When Ru5Rh4 [I4/mmm] is calculated with DFT-r2SCAN, the calculated bandgap energy is 0.00 eV.